When a top In atom (originally bonded to 5 O) carrying 2 tfac (the surface has 2 H on its O atoms; tfac = trifluoroacetylacetonate) on clean In₂O₃(111) surface of the bixbyite phase (cell area 1.78 nm²) is calculated with r²SCAN+rVV10 (remark: a state may be metastable), the atomic charge of In from Bader analysis is 2.01 e, the total ligand charge from Bader analysis is -1.55 e, the In atom outward displacement is 0.44 Å, the smallest bond length linking the indium atom to the surface is 2.08 Å and the CN of In to the surface (remaining bonds, excluding ligands) is 4.